Computed values

orthorhombic SiB3 (space group Imma, #74), Bi_Si defect by a hydrogen-like model (on r²SCAN's band mass) (remark: a hydrogen-like estimate) => defect's donor level, below the conduction-band bottom 0.05 eV, defect's deepest level, from the nearer band edge 0.05 eV
wurtzite GaP (space group P63mc) by r²SCAN+rVV10 => mean electron mass 0.32 m_e; vs measured: GaP (zincblende, F-43m): electron mass 0.35 m_e
perovskite LuGaO3 (space group Pnma) by r2SCAN => shear modulus 96 GPa, Young's modulus 249 GPa
CdPo (space group F-43m) by HSE06 => theoretical least direct gap 0.18 eV
orthorhombic CaScO(BO3) (space group Pnma, #62) by r2SCAN => bulk modulus 122 GPa
orthorhombic Rh6AuIn5 (space group Cmmm, #65), (100) surface by r2SCAN => work function 4.6 eV
orthorhombic Cs12FeIr3F28 (space group Immm, #71), (31-2) surface by r2SCAN (remark: perhaps lowered by a distortion) => surface energy 0.2 J/m2
tetragonal Cu4ZrS4 (space group I-42m, #121), (001) surface by r2SCAN => ionization energy 6.0 eV
rhombohedral Mg2IrCu3 (space group R-3m, #166), (02-21) surface by PBEsol => surface energy 1.6 J/m2
monoclinic Ca2TaMoO6 (space group P21/c, #14) by r²SCAN+U => volume 12 Å³/atom
monoclinic CrTiVTe4 (space group Cm, #8) by r2SCAN => net moment 1.0 μB/atom
tetragonal YUPd6 (space group P4/mmm, #123), (113) surface by r2SCAN => surface energy 1.6 J/m2
tetragonal Sc4Mg3 (space group I4/mmm, #139) by r²SCAN+rVV10 => energy of formation 0.0 eV/atom
orthorhombic Ba2GeS4 (space group Pnma, #62) by r2SCAN => theoretical band gap 2.8 eV
trigonal Zn2TeS (space group P3m1, #156), (11-20) surface by r²SCAN+rVV10 => surface energy 0.3 J/m2
Sr3Ga2N4 (space group Pnna) by r2SCAN => bulk modulus 89 GPa
Co4AlGe3 (space group R3), (11-20) surface by PBEsol => surface energy 1.9 J/m2
orthorhombic Ga2V3O8 (space group Cmce, #64) by r2SCAN => energy of formation -2.4 eV/atom
orthorhombic CuMg2InS4 (space group Pmn21, #31) by the study of doping limits (r²SCAN, against HSE06's band edges) => p-type doping limit above the valence-band top 0.77 eV, n-type doping limit below the conduction-band bottom 0.44 eV
α-OsP4 by r²SCAN+rVV10 (remark: no self-trapped carrier was found) => hole self-trapping energy 0.00 eV
AgCuZnSnTe4 (space group I-4) by r²SCAN+rVV10 => theoretical band gap 0.0 eV
orthorhombic Hg2CdTe2S (space group Cmc21, #36) by SCAN => net moment 0.0 μB/atom
cubic In2Ti2O7 (space group Fd-3m, #227) by HSE06 => theoretical band gap 2.0 eV
orthorhombic YNi2Si (space group Pnma, #62) by PBEsol => energy of formation -0.8 eV/atom
CdAl4As4Se (space group R3m), (11-20) surface by r²SCAN+rVV10 => surface energy 0.8 J/m2
cubic USn3 (space group Pm-3m, #221), (111) surface by RPBE => adsorption energy of H by RPBE 0.46 eV, adsorption energy of OH by RPBE -1.27 eV, adsorption energy of H less that of OH by RPBE 1.72 eV
L12 ScIr3 (space group Pm-3m) by r2SCAN => net moment 0.0 μB/atom
orthorhombic InS (space group Pnnm) by r²SCAN+rVV10 => energy of formation -0.7 eV/atom; vs measured: formation enthalpy -32 kcal/mol (298 K)
orthorhombic Nd3Ni2Sn7 (space group Cmmm, #65) by r2SCAN (remark: 4f moments left out) => net moment 0.0 μB/atom
cubic Mg24Ni7VO32 (space group Pm-3m, #221) by r²SCAN+U => shear modulus 130 GPa, Young's modulus 313 GPa
spinel Y2CdS4 (space group Fd-3m, #227) by r²SCANh => theoretical least direct gap 2.17 eV, theoretical band gap with spin-orbit coupling 2.14 eV, density 3.91 g/cm³, energy above competing phases -3 meV/atom; vs measured: density 3.94 g/cm³ (spinel, calculated from X-ray cell)
triclinic LiSr3Zr4(AsO4)8 (space group P1, #1) by r²SCANh => density 4.00 g/cm³, energy above competing phases 55 meV/atom